Simulation summary

RPBE//rev-vdW-DF2 gives CH3C(CH3)O(ads) → CH3C(CH2)O(ads) + H(ads) on the W(110) surface an activation barrier from the adsorbed reactant of 0.54 eV and an energy of the transition state relative to the gas-phase reactant of -0.20 eV.
DFT-r2SCAN gives a periodically ordered alloy containing 1 Bi_N per 8 N lattice sites in AlN (P63mc) (B4 parent lattice, cell formula Al8N7Bi, cell symmetry P3m1, total charge 0, shear plane (10-10), shear direction [-12-10], all other stresses zero) a distance between the Al-N neighbours that the load stretches most (at 0% shear strain) of 2.006 Å, a distance between the Al-N neighbours that the load stretches most (at 1.4% shear strain) of 2.014 Å, a distance between the Al-N neighbours that the load stretches most (at 3.5% shear strain) of 2.027 Å, a distance between the Al-N neighbours that the load stretches most (at 7% shear strain) of 2.053 Å, a distance between the Al-N neighbours that the load stretches most (at 10.5% shear strain) of 2.092 Å and a distance between the Al-N neighbours that the load stretches most (at 12.2% shear strain) of 2.118 Å.
ωB97X-D3(BJ) predicts that the gas-phase RhCl(PF3)2···SiH(CH3)3 adduct formed prior to ligand exchange to RhH(PF3)2 and SiCl(CH3)3 (calculated as a singlet) has an entropy at 298 K and 1 bar relative to the separated reactants of -170.1 J/(mol K), a Rh-Si distance (additional bond between the two reactants) of 2.65 Å, a Rh-Si Mayer bond order (additional bond between the two reactants) of 0.37 and a total Hirshfeld charge on the first reactant's atoms of -0.11 e.
HSE06 ΔSCF on r2SCAN geometries predicts that an O atom (neighbours Zn at 2.01 Å (which has 4 O), Zn at 2.02 Å (4 O), In at 2.17 Å (5 O), In at 2.36 Å (5 O); 2.58 Å from the defect) at an O vacancy (charge +2; the missing O was bonded to 2 In and 2 Zn; nearest metals In at 2.4 Å, In at 2.5 Å, Zn at 2.5 Å, Zn at 2.9 Å and Zn at 2.9 Å) in amorphous In-Zn-O with In:Zn = 1:3 (remark: not checked against measurements; a learned potential made the glass; without the cell's charged background, about 0.2 eV higher per unit of positive charge) has a core-level O 1s binding-energy shift (relative to its element's mean in the defect-free film) of 0.56 eV.